Computed values

surface reaction CH3O* → HCHO* + H* on the Si-terminated IrSi(011) surface (axes b < a < c) by RPBE//rev-vdW-DF2 → activation barrier relative to the adsorbed reactant 1.51 eV
gas-phase dissociation Zr(OMe)3 → Zr(OMe)2 + OCH3 by ωB97M-V//ωB97X-D3(BJ) (remark: not checked against measurements; a ground state's spin is unsure; spin-contaminated) → BDE(0 K) 5.08 eV
reaction CH2C(O)CHCCHCH* + O* → CH2C(O)CHCCHC* + OH* on the Rh(111) surface by rev-vdW-DF2 (remark: this method missed its lab check) → activation barrier from reactants adsorbed at infinite separation 1.52 eV
Si, defect pair of a Si interstitial and B on a lattice site, charge 0, spin 1/2, about Cs symmetry, nucleus: Si with 4 Si at 2.34 to 2.35 Å, 3.48 Å from the atom with the most spin, mean of 2 alike by PBEsol on HSE06 geometries (remark: this charge is never the stable one) → local spin population from Voronoi analysis 0.030 electrons
gaseous GeCl2(PH3), name: dichloro(phosphine)germanium by ωB97M-V//ωB97X-D3(BJ) → Cl 3p character of the vertically ionized orbital 39 %, Ge 4s character of the vertically ionized orbital 26 %, Ge 4p character of the vertically ionized orbital 21 %, P 3p character of the vertically ionized orbital 8 %, RMS radius of the vertically ionized orbital 2.1 Å
amorphous SiBCN with 8% H (modelled as Si28B24N54C8H10), reaction Si-N + HF → Si-F + H-N of one molecule with one Si-N bond, at one 1.86 Å bond picked for a low transition state, with the attacked Si bonded to 3 N and 1 C, and the leaving N to 3 Si at angles of 107° and 119° to the bond by r²SCAN+rVV10 (remark: this method missed its lab check on reaction energies; the glass is a bond-switching model; this glass's gap and easiest reactions may be those of defects; the attacked bond doesn't fully break) → E(product) − E(empty glass) − E(free molecule) -2.22 eV
Rh2Al9 (P21/c) by optB88-vdW//rev-vdW-DF2 → Δ_fH at T = 298 K within the harmonic approximation -0.521 eV/atom
individual Cr atom on a free-standing 1H-MoSe2 monolayer in which O occupies one Se site of the upper Se plane by RPBE on r²SCAN+rVV10 geometries (remark: the same calculation in r2SCAN+rVV10 missed its lab check) → binding energy at the most stable site, relative to the free atom (positive = bound) 0.81 eV, saddle-point energy for passing through, measured from the free-atom limit 1.04 eV, most favourable site energy, adatom on the perfect sheet taken as zero -0.17 eV, saddle-point energy for permeation through the sheet, relative to an adatom on the pristine sheet 1.69 eV